First-principles data

Calculations on the reaction Al(C2H5)2(Cp)* → Al(C2H5)2* + (Cp)* on Al-terminated Ni2Al3(10-11) with optB88-vdW//rev-vdW-DF2 (remark: the same calculation in rev-vdW-DF2 missed its lab check; an adsorbate's ring lies on the surface, and has nearly left its metal; the barrier may be too low, as DFT didn't follow the whole path) yield an activation energy from the adsorbed reactant of 0.33 eV.

With detailed balance with unit sticking on optB88-vdW//rev-vdW-DF2, we obtain for cyclic CH2CH2CH2CHCH adsorbed on the Ir(100) surface (remark: the same calculation in rev-vdW-DF2 missed its lab check on binding energies) a desorption rate constant at 200 °C, log10(k/s⁻¹) of -1.3, a desorption rate constant at 300 °C, log10(k/s⁻¹) of 2.1 and a desorption rate constant at 400 °C, log10(k/s⁻¹) of 4.4.

With HSE06 (partly with r2SCAN force constants) + T-matrix, we obtain for a vanadium-on-zinc substitution in IGZO (ZnInGaO4) (R3m) (modeled as ordered, net defect charge +1 e, N↑ − N↓ = 2) (remark: not checked against measurements; the defect's scattering is probably a little low; a charged defect's resonance can depend on the cell's size; leaves out scattering by the defect's spin or reorientation; the real, disordered material conducts heat much less well) a f_res,min from the phonon scattering phase shifts, sharp or broad resonance of 3.1 THz.

With HSE06, we obtain for a carbon-on-oxygen substitution in ordered Hf0.5Zr0.5O2 (Pc) (O position, neighbour shell 2 Hf + 2 Zr averaging 2.19 Å, spin moment 1 μB at q = +5, 0 μB at q = +4) (remark: it has rearranged away from the named sites; one charge is never the lowest (negative U); an unsure charge correction; a lower structure may be missing; the host also self-traps holes; such energies were too low in their lab check) a vertical transition energy for radiative hole capture, initial charge state +4 of 0.25 eV and an E_opt (vertical), hole photoionization to the valence band from charge +5 of 3.37 eV.

Calculations on a surface Ta atom (bonded to 14 Ta, and to N of the adsorbate; 2.2 Å below the adsorbate-free surface's top heavy atom) beside reacted NF3 (split into N (on Ta) and 3 × F (on Ta)) on clean (110) surface of tantalum (0.81 nm⁻² coverage) with RPBE ΔSCF on r2SCAN+rVV10 geometries (remark: its lab check passed, but had no case like this; other products may be lower) yield a Ta 4f7/2 core-level binding energy relative to EF (calibrated against one experimental peak) of 22.01 eV and a XPS chemical shift of Ta 4f7/2 from the substrate component of 0.44 eV.

With HSE06-D3(BJ)//r2SCAN+rVV10, we obtain for the etch step (*Ge)2GeF2 + HCl(g) → (*Ge)GeClF2 + *GeH (HCl breaking the Ge-Ge back bond; once the site has reacted with 1 F2) on (111) surface of germanium with one F atop every top-layer Ge atom (1.25 nm² surface cell) (remark: not checked against measurements; an adsorbed atom starts beneath the surface) an adsorption energy before reaction (negative if bound) of -0.20 eV and a reaction energy from the separated reactants to the product, at the best site found of -0.02 eV.

Calculations on the reaction O-H* + TiF4 → O-TiF3* + HF (first ligand exchange) on hydroxylated m-HfO2(-111) (2.3 terminal OH nm⁻², 2.3 bridging OH nm⁻²) (1.31 nm² supercell) with RPBE//r2SCAN+rVV10 (remark: not checked against measurements) yield a reactant adsorption energy (negative if bound) of -1.12 eV, a final-state energy with the by-product desorbed, referenced to the isolated reactants of -0.54 eV, a reaction energy from isolated reactants to adsorbed products (before desorption) of -0.72 eV and a ΔE for desorption of the volatile product of 0.18 eV.

Calculations on the reaction Ni(tmeda)Cl2* → Ni(tmeda)Cl* + Cl* on Al/Ni-terminated NiAl(110) precovered with 5.5 C2H5 per nm² (1.64 nm² cell, tmeda: tetramethylethylenediamine) with optB88-vdW//rev-vdW-DF2 (remark: the same calculation in rev-vdW-DF2 missed its lab check on clean surfaces' barriers; the layer has a lower arrangement that the search missed; the saddle has no imaginary mode on a rigid slab; the layer rearranges into a higher form than its reference, and a lower one may exist; the search may have missed a lower arrangement of the layer; it binds differently on the clean surface) yield a transition-state energy relative to that on the clean surface, both referenced to the gas phase of 0.72 eV.

Calculations on substitutional niobium in carbon (C) (Fd-3m) (net magnetization 0 μB (q = +1), 1 μB (q = 0)) with DD-r2SCAN (remark: such values missed their lab check) yield a vertical transition energy for radiative electron capture, initial charge state +1 of 2.24 eV, a vertical optical ionization energy, electron to the conduction band, initial charge state 0 of 3.59 eV, a vertical transition energy for radiative hole capture, initial charge state 0 of 2.00 eV and an E_opt (vertical), hole photoionization to the valence band from charge +1 of 3.34 eV.

Calculations on the (11-21) face of trisilicon tetranitride (Si3N4) (P63/m) (β-Si3N4-type structure, 13.8 Å slab, relaxed in the 1×1 cell, a corrugated cut whose sides interlock by 0.52 Å, with Si outermost on both sides, for the outermost N atom) with r2SCAN (remark: a lower structure may be missing; may depend on the slab's thickness) yield a z − z_bulk (z along the outward surface normal) of 0.21 Å, an in-plane displacement from the bulk position of 0.15 Å, a q_Bader of -2.28 e and a d_min(N-Si) of 1.681 Å.

Calculations on the elementary step Co(Me-amd)(ads) + O(ads) → Co(ads) + CH3NC(CH3)(O)NCH3(ads) on Co(0001) (Me-amd: N,N'-dimethylacetamidinate) with RPBE//rev-vdW-DF2 yield an activation energy relative to the separately adsorbed reactants of 2.01 eV.

Calculations on Co at the symmetric Σ9 (114)[1-10] tilt GB in Rh (fcc) (substituted for Rh, areal solute concentration 0.82 atoms/nm²) with LDA + Landauer transport (remark: the same calculation in r2SCAN missed its lab check on pure metals' clean boundaries; what a magnetic solute adds depends strongly on the functional; may not be converged) yield a spin-up areal resistance of 0.866 fΩ m² and a RA of the spin-down channel alone of 0.847 fΩ m².

Calculations on an O atom (neighbours Zn at 1.99 Å (which has 4 O), In at 2.09 Å (6 O), In at 2.11 Å (4 O), In at 2.22 Å (6 O); 3.51 Å from the defect) at an O vacancy (charge 0; the missing O was bonded to 3 In; nearest metals In at 1.7 Å, In at 2.1 Å, In at 3.4 Å, In at 3.6 Å and In at 3.8 Å) in non-crystalline In-Zn oxide of metal composition In:Zn = 2:1 with HSE06 on r2SCAN geometries (remark: such values missed their lab check; a learned potential made the glass; it may ionize in a larger cell) yield a ¹⁷O NMR quadrupolar coupling parameter C_Q of 3.25 MHz and an asymmetry parameter of the nuclear quadrupole interaction of 0.73.

Calculations on an O atom (bonded to 2 In and 2 Zn; 3.69 Å from the defect) at an O vacancy holding two H (charge +2; as one H on metal and a hydroxyl; the missing O was bonded to 1 In, 1 Ga and 2 Zn; nearest metals Zn at 2.0 Å, Zn at 2.0 Å, In at 2.2 Å, Ga at 2.4 Å and Zn at 3.4 Å) in a-InGaZnO (In:Ga:Zn = 1:1:2) with HSE06 on r2SCAN geometries (remark: such values missed their lab check; a learned potential made the glass) yield a ¹⁷O NMR quadrupolar coupling parameter C_Q of -4.30 MHz.

With r2SCAN, we obtain for H_i in a-In-W-O (In:W = 14:1) (N = 156 atoms, sample 4) (remark: a learned potential made the glass; not checked against measurements) an average energy across every O site relative to the most stable form found, +1 charge state of 1.00 eV and a σE over all O sites, q = +1 of 0.39 eV.

With PBE0-D3(BJ)//ωB97X-D3(BJ), we obtain for the formation of Cr(NH2O)(OH)Cl2 from CrO2Cl2 and NH3 via gas-phase addition (remark: not checked against measurements; part of the path wasn't followed, so the barrier may be higher) a TS enthalpy at 298 K vs. separated reactants (triplet path, step 1 of 2) of 81.8 kJ/mol.

With RPBE//r2SCAN+rVV10, we obtain for the removal of one surface atom as SiHCl2(g) on Si(110), with one H on each top Si atom, after adsorbing 3.2 HCl per nm² (1.25 nm² cell) (remark: not checked against measurements; a rebuilt layer, which a real surface needn't reach; an upper bound) an E_removal (easiest site found, any ligands from the surface) of 2.52 eV.

With HSE06-D3(BJ)//r2SCAN+rVV10, we obtain for the etch step *InCl + HCl(g) → *InCl-Cl + H (on 1 O) (HCl splitting its H-Cl bond; once the site has reacted with 1 HCl) on pristine bixbyite In2O3(111) (1.78 nm² surface cell) (remark: not checked against measurements; other bonds change too; the product isn't quite the equation's) a product energy minus the sum of the isolated reactant energies of -1.35 eV.

With HSE06 (partly with r2SCAN force constants) + T-matrix and Boltzmann transport, we obtain for Cl on As's site in cubic BAs (F-43m) (charge +2, no free-carrier scattering, 1e20 defects/cm³) (remark: the same calculation in r2SCAN missed its lab check on dopants that give free carriers; from a small supercell, whose images affect the defect strongly; rough, as an atom is too loosely held to be harmonic) an average inverse phonon lifetime due to defects at 1.5 THz of 11 ns⁻¹, an average inverse phonon lifetime due to defects at 2 THz of 190 ns⁻¹, an average inverse phonon lifetime due to defects at 3 THz of 130 ns⁻¹, an average inverse phonon lifetime due to defects at 4 THz of 71 ns⁻¹, an average inverse phonon lifetime due to defects at 6 THz of 58 ns⁻¹ and an average inverse phonon lifetime due to defects at 8 THz of 71 ns⁻¹.

Calculations on an O atom (bonded to 3 In and 1 Zn at 2.07 to 2.20 Å) in a-InGaZnO (In:Ga:Zn = 2:1:1) (non-defective cell, melt-quench realization 8) with r2SCAN (remark: such values missed their lab check; a learned potential made the glass) yield a ¹⁷O NMR quadrupolar coupling parameter C_Q of -1.83 MHz and an asymmetry parameter of the nuclear quadrupole interaction of 0.27.

Calculations on the reaction O-SnBr3* + H2O → O-SnBr2(OH)* + HBr (co-reactant's ligand exchange; following O-H* + SnBr4 → O-SnBr3* + HBr; the grafted Sn is bonded to one O and one OH of the surface) on hydroxylated wurtzite ZnO(0001) with 5.6×10¹⁴ cm⁻² bridging OH groups (1.08 nm² surface cell) with ωB97M-V//r2SCAN+rVV10 (remark: r2SCAN+rVV10 missed its lab check on barriers; a lower path may exist; other bonds change too; the barrier may be largely the molecule's release from another site; the polar slab has an unscreened field; the products lie above the transition state; the reference surface relaxed to a lower form; the saddle covers only part of the step; the saddle may be that of another motion) yield a ΔE‡ (from the adsorbed state) of 1.10 eV, a transition state energy with respect to the isolated reactants of -0.24 eV and a max(Ej − Ei) over all states i and later states j of the reaction path, including the desorbed state of 1.94 eV.

With PBE0-D3(BJ)/SMD//B3LYP-D4 with no outer waters, we obtain for the aqueous-phase process [Mo(H2O)6]³⁺ + C6H5O7³⁻ → [Mo(C6H5O7)(H2O)3] + 3 H2O (ligand, in any protonation state: citrate) (remark: the same calculation in ωB97M-V/SMD missed its lab check; the method's mean absolute error on like measurements is 10.0 log units) a log10 K_assoc at T = 25 °C of 38.0.

With HSE06, we obtain for a complex of a selenium-on-arsenic substitution and a gallium vacancy defect in ZB gallium monoarsenide (charge -1, spin 1/2, about Cs symmetry, nucleus: As with 4 Ga at 2.45 to 2.49 Å, 4.17 Å from the atom with the most spin, mean of 2 alike) (remark: probably depends on the cell's size; the isotropic part lacks core polarization; in a test radical the isotropic part was over 25% off the all-electron value) an isotropic hyperfine coupling to arsenic-75 of 19.1 MHz and a ⁷⁵As anisotropic hyperfine constant b (A∥ = a + 2b) of 16.3 MHz.

With r2SCAN, we obtain for oxygen vacancy with incorporated nitrogen near the interface of amorphous HfO2 on amorphous SiO2, model 2 (0.3 Å from interface 1 on the amorphous HfO2 side) (remark: one site in one model; a lower structure may be missing; the passivant doesn't stay bonded at the defect; includes a wider rearrangement of the stack; its depth differs with its charge; not checked against measurements) a binding energy Eb referenced to an isolated N atom, positive for a bound state, for the Fermi level at the valence band maximum of amorphous HfO2 of 3.32 eV.

Calculations on the reaction RhF6* → RhF5* + F* on Si-terminated MnP-type RhSi(011) (axes b < a < c) precovered with 7.6 I per nm² (1.58 nm² cell) with harmonic transition-state theory on RPBE//rev-vdW-DF2 (remark: the layer rearranges into a higher form than its reference, and a lower one may exist; may be too fast, as any rise to the separated fragments isn't counted) yield a log10(k1/s⁻¹), forward step, T = 200 °C of 11.1, a log10(k1/s⁻¹), forward step, T = 300 °C of 11.3 and a log10(k1/s⁻¹), forward step, T = 400 °C of 11.5.

Calculations on the band of the rock of CH3 bonded to N (mixed with the rock of CH3 bonded to C; the higher in wavenumber of 2 such; 3 modes per cell) at the reacting site after the step N-H* + Hf(NEtMe)4 → N-Hf(NEtMe)3* + HNEtMe on AlN(10-10), with one NH2 on each top Al and one H on each top N (0.9 nm² cell) with r2SCAN+rVV10 (remark: noisy force constants; the product may have lower forms) yield a relative weight of the specified vibration in the band of 36 %.

With r2SCAN+rVV10, we obtain for a freestanding ZrO2 membrane with (001) faces and 6 cation layers, derived from the monoclinic P21/c polymorph (2×1 cell, bare, doped with 1 N for O and 1 F for O per 54 Å² cell, dopants in the outermost cation layer) (remark: this method missed its lab check) a ΔE_seg referenced to the centre of the slab (negative favours segregation) of -0.805 eV per N.

With PBEsol, we obtain for niobium trialuminide (NbAl3) (I4/mmm) (D0₂₂, isotropic in-plane tension of (110), free to relax along the normal) an average biaxial true stress at 0.8% equibiaxial strain of 2.64 GPa, an average biaxial true stress at 2% equibiaxial strain of 6.21 GPa, an average biaxial true stress at 4% equibiaxial strain of 11.3 GPa, an average biaxial true stress at 6% equibiaxial strain of 15.3 GPa, an average biaxial true stress at 8% equibiaxial strain of 18.4 GPa and an average biaxial true stress at 10% equibiaxial strain of 20.8 GPa.

With rev-vdW-DF2, we obtain for the reaction Ta(CH3)3(NH)Cl2* → Ta(CH3)2(NH)Cl2* + CH3* on N-terminated ε-TaN(10-11) (remark: this method puts whole depositions too far uphill) a reaction energy with each species adsorbed separately of -1.75 eV.

Calculations on the aqueous cleavage of the Ge-H bond of GeH2(GeH3)-H (a cluster model of germanium) by OH⁻ with N(CH3)4⁺ (3 further explicit waters, etchant at 1 mol/L, its parts already together, direct path with no adduct) with r2SCAN-D4/SMD//B3LYP-D4 (remark: this method missed its lab check; in ωB97M-V/SMD it lies below a neighboring minimum, so is no barrier from that side) yield a relative free energy of the second transition structure (H transfer) at 25 °C, with the sum of the isolated reactants set to zero of 97.8 kJ/mol.

With harmonic transition-state theory on rev-vdW-DF2, we obtain for the reaction Ru(EtCp)(dmpd)* → Ru(CH3C(CH)CHC(CH2)CH3)(EtCp)* + H* on Ru(10-15) precovered with 5.9 CO per nm² (1.69 nm² cell, dmpd: 2,4-dimethylpentadienyl) (remark: this method missed its lab check on clean surfaces' barriers; the barrier may be too high, as the path starts above the reactants' lowest state; may be too fast, as any rise to the separated fragments isn't counted) a log10(k1/s⁻¹), forward step, T = 200 °C of 9.5, a log10(k1/s⁻¹), forward step, T = 300 °C of 10.4 and a log10(k1/s⁻¹), forward step, T = 400 °C of 11.0.

With r2SCAN+rVV10, we obtain for SiH3N(CH3)2/Ni(100) (clean surface) (coverage 1.04 per nm², reacted: split into SiC2H6N (on Ni) and 3 × H (on Ni), 3 Si-H bonds opened) a change in nonlocal dispersion energy on adsorption of -0.46 eV.